Simulation summary

compound; system; method; remark; segregation energy from interstitial solution in bulk ruthenium (negative when the solute is bound) [eV]
O impurity at the (112̄1) symmetric tilt boundary with [11̄00] tilt axis in hexagonal close-packed Ru; solute on the Ru site 2.6 Å away from the interface plane, boundary area of 0.84 nm² per solute atom; r²SCAN; this method missed its lab check; -0.22